Simulation summary

Compound & Theory & Al-I bond length in the transition state (breaking bond) [angstrom] & ν‡ (magnitude of the imaginary frequency, fixed slab) [cm⁻¹] & Bader charge on the adsorbate in the transition state (net) [e] & Zero-point vibrational energy correction to the forward reaction barrier [eV] \\
\hline
dissociation of adsorbed AlF2I into AlF2* and I* on Al-terminated Al3Ta(110) & rev-vdW-DF2 & 3.40 & 41 & -1.08 & -0.01 \\
reaction Al(MeCp)I* → Al(MeCp)* + I* on Al/Sc-terminated Al3Sc(111) & rev-vdW-DF2 & 3.80 & 20 & -0.59 & 0.00 \\